{"formula": "In5SnSb3Te", "sg": "P1", "case": "temperature: 300, grain: 20", "xc": "Boltzmann equation in PET-MAD, on a structure that the potential relaxed and DFT didn't", "remark": "without scattering by electrons", "b-axis lattice thermal conductivity at 300 K (machine-learned interatomic potential, phonon BTE) [W/m·K]": 6.61, "c-axis lattice thermal conductivity at 300 K from the Boltzmann transport equation with a machine-learned potential [W/m·K]": 6.68, "direction-averaged κ_L for 20 nm grains at 300 K from the phonon BTE with an MLIP [W/m·K]": 1.46}
{"formula": "In3CrO6", "sg": "Ia-3", "case": "temperature: 300", "xc": "Boltzmann equation in PET-OMat, on a structure that the potential relaxed and DFT didn't", "remark": "without scattering by spins", "b-axis lattice thermal conductivity at 300 K (machine-learned interatomic potential, phonon BTE) [W/m·K]": 12.00, "c-axis lattice thermal conductivity at 300 K from the Boltzmann transport equation with a machine-learned potential [W/m·K]": 12.00}
{"formula": "Ti2VO5", "sg": "C2/c", "case": "temperature: 300, grain: 50", "xc": "Boltzmann equation in PET-OMat, on a structure that the potential relaxed and DFT didn't", "remark": "without scattering by spins", "b-axis lattice thermal conductivity at 300 K (machine-learned interatomic potential, phonon BTE) [W/m·K]": 6.42, "c-axis lattice thermal conductivity at 300 K from the Boltzmann transport equation with a machine-learned potential [W/m·K]": 7.29, "direction-averaged κ_L for 50 nm grains at 300 K from the phonon BTE with an MLIP [W/m·K]": 4.06}
{"formula": "AuCrO4", "sg": "P-1", "case": "temperature: 300, grain: 20", "xc": "Boltzmann equation in PET-OMat, on a structure that the potential relaxed and DFT didn't", "remark": "without scattering by spins", "b-axis lattice thermal conductivity at 300 K (machine-learned interatomic potential, phonon BTE) [W/m·K]": 7.00, "c-axis lattice thermal conductivity at 300 K from the Boltzmann transport equation with a machine-learned potential [W/m·K]": 5.94, "direction-averaged κ_L for 20 nm grains at 300 K from the phonon BTE with an MLIP [W/m·K]": 2.43}
{"formula": "Cu2CoSiO5", "sg": "C2/m", "case": "temperature: 300, grain: 50", "xc": "Boltzmann equation in PET-OMat, on a structure that the potential relaxed and DFT didn't", "remark": "without scattering by spins", "b-axis lattice thermal conductivity at 300 K (machine-learned interatomic potential, phonon BTE) [W/m·K]": 2.23, "c-axis lattice thermal conductivity at 300 K from the Boltzmann transport equation with a machine-learned potential [W/m·K]": 3.75, "direction-averaged κ_L for 50 nm grains at 300 K from the phonon BTE with an MLIP [W/m·K]": 1.78}
{"formula": "Mn3(AsO4)2", "sg": "I-4", "case": "temperature: 300", "xc": "Boltzmann equation in PET-OMat, on a structure that the potential relaxed and DFT didn't", "remark": "without scattering by spins", "b-axis lattice thermal conductivity at 300 K (machine-learned interatomic potential, phonon BTE) [W/m·K]": 1.80, "c-axis lattice thermal conductivity at 300 K from the Boltzmann transport equation with a machine-learned potential [W/m·K]": 1.11}
{"formula": "Y5GaTe5", "sg": "C2/m", "case": "temperature: 300", "xc": "Boltzmann equation in PET-MAD, on a structure that the potential relaxed and DFT didn't", "remark": "without scattering by electrons; metallic, and in good metals electrons carry most of the heat; the lattice part leaves out scattering by electrons, so may be too high", "b-axis lattice thermal conductivity at 300 K (machine-learned interatomic potential, phonon BTE) [W/m·K]": 5.23, "c-axis lattice thermal conductivity at 300 K from the Boltzmann transport equation with a machine-learned potential [W/m·K]": 2.86}
{"formula": "CrTiSbO6", "sg": "P42nm", "case": "temperature: 300, grain: 50", "xc": "Boltzmann equation in PET-OMat, on a structure that the potential relaxed and DFT didn't", "remark": "without scattering by spins", "b-axis lattice thermal conductivity at 300 K (machine-learned interatomic potential, phonon BTE) [W/m·K]": 14.46, "c-axis lattice thermal conductivity at 300 K from the Boltzmann transport equation with a machine-learned potential [W/m·K]": 16.16, "direction-averaged κ_L for 50 nm grains at 300 K from the phonon BTE with an MLIP [W/m·K]": 7.14}